Computed values

Mo_Ga in beta-gallium sesquioxide (charge 0, spin 3/2, on the Ga site with 6 O at a mean 2.00 Å, about Cs symmetry, nucleus: Mo with 6 O at 2.06 to 2.13 Å, part of the defect and with the most spin) was studied in PBEsol on HSE06 geometries (remark: transition-metal guests' couplings missed their lab check; the orbital term is left out, and may be large), where its ⁹⁵Mo Fermi contact coupling equals 56.7 MHz and its molybdenum-95 axial hyperfine coupling b (A∥ = a + 2b) equals 1.06 MHz.